Simulation summary

Q: What does r2SCAN+rVV10 give for the reaction O-H* + Hf(MeCp)2Me(OMe) → O-Hf(MeCp)2(OMe)* + CH4 (Hf(MeCp)2Me(OMe) = methoxo(methyl)bis(methylcyclopentadienyl)hafnium) on a-Al₂O₃ (7.2 OH/nm²) (surface cell area 2.22 nm²) (remark: one patch of a glass that a learned potential made; the slab has a lower form)?
A: The H–C separation at the saddle point for the bond that forms is 1.44 angstrom, the Hf–O separation at the saddle point for the bond that forms is 2.06 angstrom, the O–H separation at the saddle point for the bond that breaks is 1.16 angstrom, the Hf–C separation at the saddle point for the bond that breaks is 2.57 angstrom, the lower limit on the imaginary-mode wavenumber at the TS is 1132 cm-1 and the ZPE contribution to the energy of the transition state measured from the separated reactants is 0.02 eV.

Q: What does r2SCAN+rVV10 give for the reaction O-H* + O-Mg(C5H5)* → (O)2Mg* + CpH (later ligand exchange; following O-H* + MgCp2 → O-Mg(C5H5)* + CpH; the grafted Mg is bonded to one O and one OH of the surface) on amorphous SiO2 with 4.1 OH per nm² (1.45 nm² cell) (remark: one patch of a glass that a learned potential made)?
A: The R(H-C) in the transition-state geometry, new bond is 1.35 angstrom, the transition-state interatomic distance of the O–H bond broken in the reaction is 1.32 angstrom, the length of the shortest of 5 scissile Mg–C bonds in the TS geometry is 2.37 angstrom, the TS bond length r(Mg–C), longest of 5 bonds broken in the reaction is 2.76 angstrom and the lower bound on ν‡ (imaginary mode, absolute value) is 997 cm-1.